Computed values

With DFT-PBEsol, we obtain for the open step along [11-2] on the (111) surface of Al3Sc (L12 structure, unreconstructed, one layer high, from the vicinal (132) surface with terraces 5.8 Å wide, lowest-energy edge termination in PBEsol at midway chemical potentials, whose least coordinated atom is Sc with 6 neighbours, with 0.33 more Sc atoms per period than the crystal and its terraces would have, for the Sc atom with 9 neighbours within 3.46 Å) a displacement Δz from the ideal bulk site along the outward normal of the vicinal surface of -0.04 Å, an average change from bulk in the lengths of bonds to neighboring atoms of -0.7 % and an occupied d-band center relative to the Fermi level of -1.56 eV.
Calculations on the ruthenium aluminide (111) surface (space group Pm-3m) (15.5 Å slab cleaved between layers 0.86 Å apart to expose Ru and Al on opposite faces, positions optimized in the 1×1 cell, ruthenium lying 0.64 Å below the highest atom of the aluminum face) with DFT (r2SCAN) (remark: r2SCAN probably overstates the clean faces' magnetism) yield an atomic displacement along the outward surface normal from the bulk-truncated position of 0.05 Å, a lateral atomic relaxation from the bulk-truncated position of 0.00 Å, a Bader charge of -2.25 e, a minimum Ru-Al distance of 2.517 Å and a local magnetic moment of 0.00 Bohr magnetons.
With DFT-PBEsol, we obtain for the ledge along [1-11] on the (110)-oriented surface of molybdenum disilicide (C11b structure, unreconstructed, one layer high, from the vicinal (3 2 -1) surface with terraces 9.8 Å wide, second lowest-energy edge termination in PBEsol at midway chemical potentials, whose least coordinated atom is Si with 5 neighbours, with 1 more Si atom per period than the crystal and its terraces would have, mean over the Si atoms with 8 neighbours within 3.13 Å) a displacement Δz from the ideal bulk site along the outward normal of the vicinal surface of -0.04 Å and an average change from bulk in the lengths of bonds to neighboring atoms of -0.4 %.
With DFT-PBEsol, we obtain for the step along [1-11] on the (110) surface of NiAl (space group Pm-3m) (unreconstructed, one layer high, from the vicinal (6 5 -1) surface with terraces 12.9 Å wide, for the Ni atom with 12 neighbours within 2.98 Å) a displacement Δz from the ideal bulk site along the outward normal of the vicinal surface of 0.06 Å, an average change from bulk in the lengths of bonds to neighboring atoms of 0.4 % and an occupied d-band center relative to the Fermi level of -2.11 eV.
With DFT (r2SCAN), we obtain for the titanium nitride (311) surface (space group Fm-3m) (relaxed 1×1 slab with N and Ti terminations, thickness 15.3 Å, interlayer spacing at the cut 0.64 Å, N-terminated face, N at a depth of 2.34 Å from the outermost atom) (remark: r2SCAN probably overstates the clean faces' magnetism) an atomic displacement along the outward surface normal from the bulk-truncated position of 0.01 Å, a lateral atomic relaxation from the bulk-truncated position of 0.01 Å, a Bader charge of -1.75 e, a minimum N-Ti distance of 1.981 Å and a local magnetic moment of 0.00 Bohr magnetons.
Calculations on a step kink (step edge ∥ [001]) on the (110) surface of molybdenum (space group Im-3m) (vicinal model: unreconstructed (14 7 -1), interkink distance = 10.9 Å, terrace width = 6.6 Å, Mo site average for coordination 10 within 3.25 Å) with DFT-PBEsol yield a displacement Δz from the ideal bulk site along the outward normal of the vicinal surface of -0.05 Å, an average change from bulk in the lengths of bonds to neighboring atoms of -1.8 % and an occupied d-band center relative to the Fermi level of -2.49 eV.
Calculations on the ledge along [010] on the (100)-oriented surface of copper (space group Fm-3m) (9-fold coordinated Cu atom (neighbors within 3.03 Å) on the stepped (501) surface with 8.9 Å wide terraces and unreconstructed single-layer steps) with DFT-PBEsol yield a displacement Δz from the ideal bulk site along the outward normal of the vicinal surface of 0.03 Å, an average change from bulk in the lengths of bonds to neighboring atoms of -0.3 % and an occupied d-band center relative to the Fermi level of -2.54 eV.
Calculations on the densely packed, square-faceted A step on the (111) facet of rhodium (space group Fm-3m) (7-fold coordinated Rh atom (neighbors within 3.20 Å) on the stepped (335) surface with 8.5 Å wide terraces and unreconstructed single-layer steps) with DFT-PBEsol yield a displacement Δz from the ideal bulk site along the outward normal of the vicinal surface of -0.13 Å, an average change from bulk in the lengths of bonds to neighboring atoms of -1.9 % and an occupied d-band center relative to the Fermi level of -2.31 eV.
Calculations on the lithium tantalate (11-20) surface (space group R3c) (LiNbO3-type structure, 15.4 Å slab, relaxed in the 1×1 cell, a cut that shares one atomic plane's atoms between the two sides, with Li and Ta outermost on both sides, for the Ta atom 1.66 Å below the outermost atom) with DFT (r2SCAN) (remark: may depend on the slab's thickness; the slab may have begun to change phase, so it may depend on the thickness) yield an atomic displacement along the outward surface normal from the bulk-truncated position of -0.69 Å, a lateral atomic relaxation from the bulk-truncated position of 1.48 Å, a Bader charge of 2.78 e and a minimum Ta-O distance of 1.768 Å.
Calculations on the B step (close-packed, with a triangular microfacet) on the (111) surface of CoSi2 (fluorite structure, unreconstructed, terrace ending in a whole Si-Co-Si layer, one layer high, from the vicinal (331) surface with terraces 7.6 Å wide, second lowest-energy edge termination in PBEsol at midway chemical potentials, whose least coordinated atom is Si with 4 neighbours, with 1 more Si atom per period than the crystal and its terraces would have, mean over the Si atoms with 7 neighbours within 2.76 Å) with DFT-PBEsol yield a displacement Δz from the ideal bulk site along the outward normal of the vicinal surface of -0.03 Å and an average change from bulk in the lengths of bonds to neighboring atoms of -0.6 %.
Calculations on the carbon (100) surface (space group Fd-3m) (19.6 Å thick slab, relaxed (1×1) surface cell, cleaved between planes 0.89 Å apart, topmost C atom) with DFT (r2SCAN) yield an atomic displacement along the outward surface normal from the bulk-truncated position of -0.08 Å, a lateral atomic relaxation from the bulk-truncated position of 0.00 Å, a Bader charge of -0.05 e, a minimum C-C distance of 1.474 Å and a local magnetic moment of 0.31 Bohr magnetons.
Calculations on the ledge along [1-10] on the (110)-oriented surface of tungsten disilicide (C11b structure, unreconstructed, one layer high, from the vicinal (2 2 -1) surface with terraces 15.6 Å wide, lowest-energy edge termination in PBEsol at midway chemical potentials, whose least coordinated atom is Si with 5 neighbours, with 1 more Si atom per period than the crystal and its terraces would have, for the Si atom with 9 neighbours within 3.13 Å) with DFT-PBEsol yield a displacement Δz from the ideal bulk site along the outward normal of the vicinal surface of 0.20 Å and an average change from bulk in the lengths of bonds to neighboring atoms of 1.3 %.
With DFT-PBEsol, we obtain for the non-close-packed step running along [11-2] on the (111) surface of nickel disilicide (CaF2 structure, unreconstructed (132) vicinal slab, stoichiometric single-height steps separated by 7.6 Å terraces ending in an intact Si-Ni-Si sandwich, energetically preferred edge in PBEsol midway between the Si-rich and Ni-rich limits, most undercoordinated atom Si with 5 neighbors, for the nickel atom having 5 neighbors in a 2.80 Å radius) a displacement Δz from the ideal bulk site along the outward normal of the vicinal surface of -0.18 Å, an average change from bulk in the lengths of bonds to neighboring atoms of -2.4 % and an occupied d-band center relative to the Fermi level of -2.48 eV.
Calculations on the iridium (310) surface (space group Fm-3m) (slab t = 15.8 Å, (1×1) relaxed, layer spacing at cut d = 0.61 Å, Ir site 1.60 Å below top atom) with DFT (r2SCAN) yield an atomic displacement along the outward surface normal from the bulk-truncated position of 0.04 Å, a lateral atomic relaxation from the bulk-truncated position of 0.01 Å, a Bader charge of 0.04 e and a minimum Ir-Ir distance of 2.583 Å.
Calculations on a step kink (step edge ∥ [011]) on the (100) surface of silver (space group Fm-3m) (vicinal model: unreconstructed (29 -5 3), interkink distance = 11.5 Å, terrace width = 10.4 Å, Ag site average for coordination 7 within 3.44 Å) with DFT-PBEsol yield a displacement Δz from the ideal bulk site along the outward normal of the vicinal surface of -0.12 Å, an average change from bulk in the lengths of bonds to neighboring atoms of -1.7 % and an occupied d-band center relative to the Fermi level of -4.04 eV.
With DFT (r2SCAN), we obtain for the zinc sulfide (110) surface (space group F-43m) (slab thickness 19.1 Å, 1×1 surface unit cell, geometry optimized, interplanar distance at the cut 1.91 Å, mixed Zn/S termination on both faces, uppermost S atom) an atomic displacement along the outward surface normal from the bulk-truncated position of 0.12 Å, a lateral atomic relaxation from the bulk-truncated position of 0.08 Å, a Bader charge of -0.88 e and a minimum S-Zn distance of 2.253 Å.
With DFT-PBEsol, we obtain for the ledge along [-12-10] on the (10-10)-oriented surface of ruthenium (space group P63/mmc) ((40-41) vicinal slab, no reconstruction, step height 1 layer, terrace width 16.9 Å, short first interlayer spacing on the terrace, lowest-energy step-edge termination (PBEsol), minimum coordination number 8 at Ru, evaluated at the Ru site of coordination number 9 within 3.15 Å) a displacement Δz from the ideal bulk site along the outward normal of the vicinal surface of -0.05 Å, an average change from bulk in the lengths of bonds to neighboring atoms of -0.8 % and an occupied d-band center relative to the Fermi level of -2.75 eV.
Calculations on the aluminum (311) surface (space group Fm-3m) (15.6 Å thick slab, relaxed (1×1) surface cell, cleaved between planes 1.20 Å apart, topmost Al atom) with DFT (r2SCAN) yield an atomic displacement along the outward surface normal from the bulk-truncated position of -0.09 Å, a lateral atomic relaxation from the bulk-truncated position of 0.03 Å, a Bader charge of -0.03 e and a minimum Al-Al distance of 2.751 Å.
Calculations on the silicon carbide (10-11) surface (space group P63mc) (4H polytype, 15.5 Å slab, relaxed in the 1×1 cell, cut between atomic planes 0.48 Å apart, with Si outermost on one side and C on the other, on the side cut with Si outermost, for the C atom 0.93 Å below the outermost atom) with DFT (r2SCAN) (remark: may depend on the slab's thickness) yield an atomic displacement along the outward surface normal from the bulk-truncated position of 0.02 Å, a lateral atomic relaxation from the bulk-truncated position of 0.14 Å, a Bader charge of -2.74 e, a minimum C-Si distance of 1.88 Å and a local magnetic moment of 0.10 Bohr magnetons.
With DFT (r2SCAN), we obtain for the zirconium carbide (100) surface (space group Fm-3m) (16.5 Å thick slab, relaxed (1×1) surface cell, cleaved between planes 2.36 Å apart, both surfaces terminated by Zr and C, C atom 2.31 Å below the topmost atom) an atomic displacement along the outward surface normal from the bulk-truncated position of 0.02 Å, a lateral atomic relaxation from the bulk-truncated position of 0.00 Å, a Bader charge of -2.00 e and a minimum C-Zr distance of 2.253 Å.
Calculations on the step along [1-11] on the (110) surface of Ta (space group Im-3m) (unreconstructed, one layer high, from the vicinal (4 3 -1) surface with terraces 9.4 Å wide, mean over the Ta atoms with 10 neighbours within 3.41 Å) with DFT-PBEsol yield a displacement Δz from the ideal bulk site along the outward normal of the vicinal surface of -0.08 Å, an average change from bulk in the lengths of bonds to neighboring atoms of -1.4 % and an occupied d-band center relative to the Fermi level of -1.58 eV.
With DFT (r2SCAN), we obtain for the (01-12) surface of Bi (space group R-3m) (A7 structure, 16.6 Å slab, relaxed in the 1×1 cell, cut between atomic planes 3.07 Å apart, for the outermost Bi atom) (remark: may depend on the slab's thickness) an atomic displacement along the outward surface normal from the bulk-truncated position of -0.31 Å, a lateral atomic relaxation from the bulk-truncated position of 0.62 Å, a Bader charge of -0.01 e and a minimum Bi-Bi distance of 3.03 Å.
Calculations on the iron monoaluminide (100) surface (space group Pm-3m) (17.0 Å slab cleaved between layers 1.42 Å apart to expose Fe and Al on opposite faces, positions optimized in the 1×1 cell, iron lying 1.21 Å below the highest atom of the aluminum face) with DFT (r2SCAN) (remark: a lower, probably false magnetic state was set aside) yield an atomic displacement along the outward surface normal from the bulk-truncated position of 0.05 Å, a lateral atomic relaxation from the bulk-truncated position of 0.00 Å, a Bader charge of -2.50 e and a minimum Fe-Al distance of 2.345 Å.
With DFT (r2SCAN), we obtain for the (111) surface of NbC (space group Fm-3m) (15.5 Å slab, relaxed in the 1×1 cell, cut between atomic planes 1.29 Å apart, with C outermost on one side and Nb on the other, on the side cut with C outermost, for the Nb atom 0.96 Å below the outermost atom) an atomic displacement along the outward surface normal from the bulk-truncated position of 0.13 Å, a lateral atomic relaxation from the bulk-truncated position of 0.00 Å, a Bader charge of 1.88 e and a minimum Nb-C distance of 2.066 Å.